First-principles data

r2SCAN+U predicts that gillespite-type CaCrSi₄O₁₀ has a theoretical minimum direct band gap of 3.33 eV.
r2SCAN, for the best-conducting or the mean polarisation predicts that orthorhombic W₂Si (Fddd) (remark: above a zero of ε1 at 2.21 eV that is too damped to count) has an Epl of the lowest plasmon mode (best-conducting or average polarization) of 23.59 eV.
r²SCAN predicts that scheelite-type RbReO₄ has a cell volume per atom of 18.8 A^3/atom.
Boltzmann equation in the hybrid HSE06, with Fe's mass set to 300 predicts that MgFeCrO4 (Imma) (temperature: 300, mass of: Fe, mass: 300.0) (remark: without scattering by spins) has a HSE06 Boltzmann-transport mean phonon thermal conductivity at 300 K with mass substitution on one element of 19.86 W m-1 K-1, a maximum directional κ_lat at T = 300 K from the phonon BTE with HSE06 force constants and an artificial mass for one element of 21.01 W m-1 K-1, a smallest eigenvalue of κ_lat (HSE06, phonon BTE, T = 300 K, one element's mass altered) of 18.48 W m-1 K-1, a lattice thermal conductivity anisotropy ratio κ_max/κ_min at 300 K (BTE, HSE06, one element's mass changed) of 1.14, an average isotopically pure lattice thermal conductivity at 300 K (BTE, HSE06, atomic mass of one element changed) of 20.20 W m-1 K-1 and a κL along a at 300 K (HSE06 BTE, one element's mass changed) of 21.01 W m-1 K-1.
G0W0 with spin-orbit coupling gives monoclinic NaNbO(P₂O₇) (P2₁/c) a theoretical band-gap energy of 6.53 eV.
r²SCAN gives tetragonal KMnTe₂(114) (I4̄m2) a surface formation energy of 0.13 J/m2.
r²SCAN predicts that tetragonal AgAlCl₄(112) (I4̄) has a surface formation energy of 0.11 J/m2.
r²SCAN predicts that rhombohedral Sc₂Co₃Cu(011̄2) (R3̄m) has a surface formation energy of 2.09 J/m2.